LDA (VWN) run on trigonal BaMg₂Sb₂ [P3̄m1] finished: m_e* = 0.32 m_0
GGA-PBEsol run on B1 ZrC (remark: without LO-TO splitting) finished: maximum zone-center phonon frequency (no LO-TO splitting) = 442 cm⁻¹ [lab value: zone-centre TO phonon 13 THz (zone-centre optical mode, TO and LO not distinguished)]